Simulation summary

Crystal, Symmetry, Functional, Excess enthalpy over a mechanical mixture of P-6m2 In₂SeS and P-6m2 Ga₂SeS [meV atom⁻¹]
InGaSeS, P3m1, PBE+D3(BJ), 23.42